According to r2SCAN, monoclinic Y₂Pt₂In₃ (space group #12) has a calculated E_gap of 0.00 eV.
At the r2SCAN+U level, orthorhombic LiScPu₂O₈ (space group #65) shows a calculated E_gap of 1.07 eV.